DFT results

compound, symmetry, case, functional, quadrupole coupling eQVzz/h of ²⁷Al [MHz], field-gradient asymmetry η, net spin on the atom (in its Voronoi cell) [electrons], net s spin on the atom (in its PAW sphere) [electrons], net p spin on the atom (in its PAW sphere) [electrons]
wurtzite AlN, P63mc, "Mg on Al's site next to Ti on Al's site, charge -1, spin 1/2, about Cs symmetry, nucleus: Al with 4 N at 1.85 to 1.90 Å, 3.18 Å from the atom with the most spin, mean of 2 alike", HSE06, 2.26, 0.89, 0.005, 0.001, 0.002